[HSE] near-interface trivalent germanium (two Ge back bonds, one O back bond), GeO₂ on Ge(001), 0.9 Å into the Ge from interface 1, total charge 0, reaction: Ge• + HF → Ge-F + H (remark: one path at one site in one model; the path dips below its end; not checked against measurements): final-state energy relative to the isolated neutral dangling bond and gas-phase HF = 1.55 eV